[r²SCAN] MoN (molybdenum mononitride) in P63/mmc: density = 9.141 g/cm³, mean distance to the nearest neighbour = 2.156 Å, lattice constant a = 2.846 Å, lattice constant c = 11.39 Å, shortest distance from Mo to another atom = 2.137 Å; vs lab value: MoN (hexagonal): density = 9.18 g/cm³ (theoretical (full) density)
[GGA-PBEsol] PdLi2Sb in F-43m: density = 6.447 g/cm³, mean distance to the nearest neighbour = 2.726 Å, lattice constant a = 6.294 Å, mean distance from the Sb site to its 8 nearest neighbours = 2.726 Å
[GGA-PBEsol] Zr4Co7Ge6 in Im-3m, +1.6% biaxial strain in the (001) plane: density = 8.391 g/cm³, mean distance to the nearest neighbour = 2.491 Å, shortest distance from Co to its first shell of neighbours = 2.391 Å, longest distance from Co to its first shell of neighbours = 2.529 Å, strain normal to the (001) plane = -1.234 %
[GGA-PBE] Ag3W in I4/mmm: density = 12.39 g/cm³, mean distance to the nearest neighbour = 2.843 Å, lattice constant a = 4.230 Å, lattice constant c = 7.600 Å, mean distance from the Ag site to its 12 nearest neighbours = 2.892 Å
[GGA-PBEsol] BiRb in P4/mmm: density = 6.933 g/cm³, mean distance to the nearest neighbour = 3.496 Å, lattice constant a = 3.496 Å, lattice constant c = 5.770 Å, mean distance from the Rb site to its 12 nearest neighbours = 3.698 Å
[GGA-PBEsol] PbGaZn3Ni3 in Amm2: density = 9.707 g/cm³, mean distance to the nearest neighbour = 2.506 Å, lattice constant a = 4.207 Å, lattice constant b = 5.536 Å, lattice constant c = 9.537 Å, mean distance from the Pb site to its 12 nearest neighbours = 2.748 Å
[GGA-PBEsol] Pt2Ge in Pnma: density = 16.71 g/cm³, mean distance to the nearest neighbour = 2.452 Å, lattice constant a = 6.709 Å, lattice constant b = 3.406 Å, lattice constant c = 8.048 Å, mean distance from the Pt site to its 13 nearest neighbours = 2.897 Å
[GGA-PBE] HfSiC2 in P3m1: density = 7.163 g/cm³, mean distance to the nearest neighbour = 1.989 Å, lattice constant a = 3.341 Å, lattice constant c = 11.06 Å, mean distance from the Hf site to its 4 nearest neighbours = 2.136 Å
[GGA-PBEsol] Li7InO4 in Pmmm: density = 2.839 g/cm³, mean distance to the nearest neighbour = 1.899 Å, lattice constant a = 3.010 Å, lattice constant b = 6.259 Å, mean distance from the Li site to its 2 nearest neighbours = 1.906 Å
[GGA-PBEsol] Nb3CP2 in R32: density = 6.852 g/cm³, mean distance to the nearest neighbour = 2.414 Å, lattice constant a = 5.610 Å, lattice constant c = 9.407 Å, mean distance from the Nb site to its 6 nearest neighbours = 2.446 Å
[GGA-PBE] CsRbMg2F6 in P-6m2: density = 3.515 g/cm³, mean distance to the nearest neighbour = 2.239 Å, lattice constant a = 6.269 Å, lattice constant c = 5.288 Å, mean distance from the F site to its 2 nearest neighbours = 2.012 Å
[r²SCAN] Hf3SnO8 in C222: density = 7.834 g/cm³, mean distance to the nearest neighbour = 2.049 Å, lattice constant a = 5.617 Å, lattice constant b = 10.51 Å, lattice constant c = 5.615 Å, mean distance from the Sn site to its 6 nearest neighbours = 2.069 Å